AlMnSi (P4/nmm, #129), (001) surface, 17.1 Å thick film / r²SCAN (remark: doubtful) / γ_surf 1.66 J m⁻²